{"compound": "Mo3GaB3", "space_group": "Imm2, no. 44", "method": "SevenNet-0 (machine-learned potential)", "bulk modulus [GPa]": 218}
{"compound": "FeB-type zirconium monogermanide", "system": "(001) slab, 5.4 Å slab", "method": "HSEsol", "density of states within about 0.2 eV of the Fermi level [states/eV per atom]": 0.436}
{"compound": "Ti4PdS8", "space_group": "C2/m, no. 12", "system": "neutral vacancy on the S sublattice (site 2 of 3), simulation box of 26 atoms", "method": "HISS", "density of states within about 0.4 eV of the Fermi level [states/eV per atom]": 0.305}
{"compound": "Ir2Pt", "space_group": "Cmcm, no. 63", "system": "substitutional Co impurity at the Pt site, substitution level 1/12", "method": "HSE06", "substitution energy [eV]": -0.95}
{"compound": "TiMoS2Se2", "space_group": "P3m1, no. 156", "system": "neutral F at an interstitial site, simulation box of 24 atoms", "method": "r²SCAN", "remark": "doubtful: the cell, or its vacuum, may be too small for this result", "density of states within about 0.4 eV of the Fermi level [states/eV per atom]": 0.209}
{"compound": "ZrTe3 (zirconium tritelluride)", "space_group": "P21/m, no. 11", "system": "ultrathin sheet, number of layers: 3", "method": "LDA", "remark": "doubtful", "work function [eV]": 5.02}
{"compound": "Ni3InAl2", "space_group": "P4/mmm, no. 123", "system": "(110) slab, 8.3 Å slab", "method": "LDA", "remark": "doubtful: it includes the strain energy of another functional's geometry", "surface energy [J/m²]": 1.68}
{"compound": "TaMo3", "space_group": "P4/nmm, no. 129", "system": "(001) slab, 12.7 Å slab", "method": "HSE06", "calculated band gap [eV]": 0.00}
{"compound": "YFBr2", "space_group": "P63/mmc, no. 194", "system": "ultrathin sheet, number of layers: 2", "method": "rSCAN", "ionization energy [eV]": 7.90}
{"compound": "LaB2C6", "space_group": "P6/mmm, no. 191", "method": "WC", "density of states within about 0.4 eV of the Fermi level [states/eV per atom]": 0.209}
{"compound": "NaCaCoH6", "space_group": "F-43m, no. 216", "system": "(110) slab, 9.8 Å slab", "method": "HSE06", "calculated band gap [eV]": 4.31}
{"compound": "CaRuRhAs2", "space_group": "I-4m2, no. 119", "system": "(100) slab, 8.2 Å slab", "method": "LDA", "work function [eV]": 4.55}
{"compound": "Sr6ZnBi2", "space_group": "P-62m", "system": "(10-10) surface, 15.3 Å film", "method": "HSE06", "density of states within about 0.2 eV of the Fermi level [states/eV per atom]": 0.448}
{"compound": "Sn3PtS7Se", "space_group": "Cm, no. 8", "system": "substitutional N impurity at the S site (site 4 of 5), substitution level 1/14", "method": "PBEsol", "net spin moment of the cell [μB]": 1, "largest spin moment on one atom [μB]": 0.571}
{"compound": "InAlPSb", "space_group": "R3m", "system": "(11-20) surface, 6.3 Å film", "method": "LDA", "electron affinity [eV]": 4.82}
{"compound": "LaAuIn", "space_group": "Pnma, no. 62", "method": "HSE06", "calculated band gap [eV]": 0.00}